formula & symmetry & theory & volume [Å³/atom] \\
\hline
BaCu2Ga5 & Immm & r2SCAN & 19 \\